First-principles data

formula & case & theory & remark & ΔE$_{el}$ for the reaction [eV] & thermodynamic driving force as ΔG of reaction at 200 °C, each gas at 1 bar [eV] & thermodynamic driving force as ΔG of reaction at 300 °C, each gas at 1 bar [eV] & thermodynamic driving force as ΔG of reaction at 400 °C, each gas at 1 bar [eV] \\
\hline
reaction Rh(CH2CHCHCH2)Cp(g) + 47/2 H2O2(g) → Rh(s) + 9 CO2(g) + 29 H2O(g) & - & rev-vdW-DF2 & this method missed its lab check, putting depositions too far uphill & -73.90 & -82.96 & -84.76 & -86.51 \\
reaction Ir(acac)(CO)2(g) + 1/2 SiH4(g) → Ir(s) + 1/2 SiH3OC(CH3)(CHC(CH3)(O))(g) + 2 CHCOH(g) + 1/2 CO2(g) & acac: acetylacetonate & RPBE//rev-vdW-DF2 & this method missed its lab check, putting depositions too far uphill & 5.02 & 3.65 & 3.39 & 3.12 \\
reaction Ti(N(CH3)2)2Cl2(g) + 11/6 [AlCl3]2(g) + 9/2 H2(g) → Al3Ti(s) + 2/3 AlCl3(g) + 2 CH3NCH2(g) + 11 HCl(g) & - & rev-vdW-DF2 & this method missed its lab check, putting depositions too far uphill & 15.88 & 11.15 & 10.24 & 9.35 \\
reaction Mo(acac)3(g) + 1/4 Al(CH3)3(g) → Mo(s) + 1/4 Al(acac)(CH3)2(g) + 5/2 CH3CHCHC(CH3)O(g) + 3/2 CO2(g) & acac: acetylacetonate & rev-vdW-DF2 & this method missed its lab check, putting depositions too far uphill & 1.59 & -0.98 & -1.48 & -1.98 \\
the reaction Ru(dmbd)(CO)3(g) + 15 O3(g) → Ru(s) + 9 CO2(g) + 5 H2(g) + 15 O2(g) & dmbd: 2,3-dimethylbutadiene & r2SCAN+rVV10//rev-vdW-DF2 & this method missed its lab check, putting depositions too far uphill & -56.06 & -64.82 & -66.52 & -68.19 \\
reaction Ti(N(CH3)2)3Cp(g) + 2 SiH3N(CH3)2(g) → TiSi2(s) + 5 CH3NCH2(g) + 5/2 C2H4(g) + 3 H2(g) & - & rev-vdW-DF2 & this method missed its lab check, putting depositions too far uphill & 6.73 & 0.89 & -0.19 & -1.27 \\
reaction Mo(N(CH3)2)4(g) + 2 SiH3N(CH3)2(g) → MoSi2(s) + 6 CH3NCH2(g) + 6 H2(g) & - & rev-vdW-DF2 & this method missed its lab check, putting depositions too far uphill & 4.38 & -2.48 & -3.68 & -4.88 \\
reaction 3 Ir(EtCp)(cod)(g) + 5 SiH3N(CH3)2(g) → Ir3Si5(s) + 3 cyclo[C(CHCH3)CHCHCHCH](g) + 3 CHCCCH(g) + 17/2 C2H2(g) + 5 HCN(g) + 28 H2(g) & cod: 1,5-cyclooctadiene & rev-vdW-DF2 & this method missed its lab check, putting depositions too far uphill & 45.64 & 12.45 & 6.82 & 1.12 \\
reaction TaCp(CO)4(g) + 5/3 [AlH(CH3)2]3(g) → Al3Ta(s) + 2 Al(CH3)3(g) + CpH(g) + 4 CO(g) + 4 CH4(g) & - & r2SCAN+rVV10//rev-vdW-DF2 & this method missed its lab check, putting depositions too far uphill & 2.18 & -3.06 & -4.14 & -5.18 \\
reaction Pt(CH3)3Cp(g) + SiH3CH3(g) → PtSi(s) + CpH(g) + 2 C2H4(g) + 3 H2(g) & - & r2SCAN+rVV10//rev-vdW-DF2 & this method missed its lab check, putting depositions too far uphill & -0.08 & -2.78 & -3.25 & -3.72 \\
reaction 9 RhSi(s) + Rh(acac)3(g) → 2 Rh5Si3(s) + 3 SiO2(s) + 39/4 C(s) + 21/4 CH4(g) & acac: acetylacetonate & r2SCAN+rVV10//rev-vdW-DF2 & this method missed its lab check, putting depositions too far uphill & -17.09 & -19.49 & -19.93 & -20.33 \\
the reaction Al3Ti(s) + Ti(CH3)Cl3(g) → TiAl2(s) + TiC(s) + 1/2 [AlCl3]2(g) + 3/2 H2(g) & - & optB88-vdW//rev-vdW-DF2 & this method missed its lab check, putting depositions too far uphill & -1.38 & -1.94 & -2.00 & -2.07 \\
reaction 2 Ni(CH2CHCH2)Cp(g) + SiH4(g) → Ni2Si(s) + 2 CpH(g) + 2 CH3CHCH2(g) & - & RPBE//rev-vdW-DF2 & this method missed its lab check, putting depositions too far uphill & -3.74 & -4.35 & -4.53 & -4.71 \\
the reaction Ni(Me-amd)2(g) + 2 SiH3N(CH3)2(g) → NiSi2(s) + 2 HMe-amd(g) + 2 CH3NCH2(g) + 3 H2(g) & HMe-amd: N,N'-dimethylacetamidine, Me-amd: N,N'-dimethylacetamidinate & RPBE//rev-vdW-DF2 & this method missed its lab check, putting depositions too far uphill & -0.03 & -2.68 & -3.18 & -3.69 \\
the reaction Co(tmeda)Cl2(g) + 3 SiH3CH3(g) → CoSi2(s) + tmeda(g) + SiCl2(g) + 3/2 C2H4(g) + 6 H2(g) & tmeda: tetramethylethylenediamine & optB88-vdW//rev-vdW-DF2 & this method missed its lab check, putting depositions too far uphill & 1.91 & -1.68 & -2.31 & -2.94 \\
reaction 2 Ru(Me-amd)2(CO)2(g) + 3 SiH4(g) → Ru2Si3(s) + 6 C2H4(g) + 4 HCN(g) + 4 CO(g) + 4 H2(g) + 4 NH3(g) & Me-amd: N,N'-dimethylacetamidinate & rev-vdW-DF2 & this method missed its lab check, putting depositions too far uphill & 8.08 & -4.44 & -6.84 & -9.22 \\